DFT results

bare Ru(0001), reaction MoCl5 → MoCl4* + Cl* at a full inhibitor layer of acetylacetone (enol) (bound by Hacac → C5H7O2* + ½ H2; 2.5 per nm²), less one molecule per cell,, 1.57 nm² cell | r2SCAN+rVV10 | Bader atomic charge of the Ru atom taking part in the reaction, at the transition state: -0.04 e | Bader atomic charge of the Mo atom taking part in the reaction, at the transition state: 1.33 e | Bader atomic charge of the Cl atom taking part in the reaction, at the transition state: -0.54 e